Computed values

[RPBE+D4] S substituting for Mo at the coincidence interface of tetragonal MoSi2(110) with two sheets of graphene, solute density one per 0.71 nm², 4:13 coincidence cell, 13.9° rotation, graphene strained by 2.1% and 1.8% (remark: not checked against measurements; an idealized interface, with no sites tried inside the graphene; the solute relaxes over 1 Å off that site): segregation energy at the most stable site, relative to a substitutional site in bulk MoSi2 (negative = favorable segregation) = -4.06 eV
[DFT (r2SCAN)] Cl substituting for Si at the metastable form of the coincidence interface of tetragonal MoSi2(110) with O-terminated α-quartz SiO2(0001), one solute per 1.59 nm² of interface, lattice-matched at 9:7 surface cells with a 19° twist, mismatch strain of 4.4% and 4% taken up by SiO2 (remark: not checked against measurements; an idealized interface, with no sites tried inside the SiO2; the partner has distorted; the clean interface may be only metastable; the host has moments that may be an artifact; the solute relaxes over 1 Å off that site): segregation energy at the most stable site, relative to a substitutional site in bulk MoSi2 (negative = favorable segregation) = -4.49 eV